Computed values

[PBE0-D3(BJ) on r2SCAN+rVV10 geometries] hydrogenated amorphous silicon carbon nitride (SiCN:H) with 39 at.% H (model composition Si36N22C28H54), reaction Si-CH3 + HF → Si-F + CH4 of one molecule with one Si-CH3 bond, at a typical Si–C linkage of 1.86 Å, target Si bonded to 3 N and 1 C, leaving C to 3 H and 1 Si, with Si–C–X angles of 109°, 112° and 113° (remark: the glass is a bond-switching model): theoretical gap of the cell at Γ (before the molecule comes) = 5.49 eV, theoretical gap of the cell at Γ (with the molecule beside it, before it reacts) = 5.58 eV, theoretical gap of the cell at Γ (at the transition state) = 5.44 eV, theoretical gap of the cell at Γ (in the product) = 5.55 eV